Calculated properties

Calculations on CdSnTeO$_6$ (P312) with HSE06 hybrid DFT yield a computed bandgap energy of 3.31 eV.
Calculations on Rb$_2$Cd$_3$SnP$_4$ (Cm) with HSEsol yield a computed bandgap energy of 0.10 eV.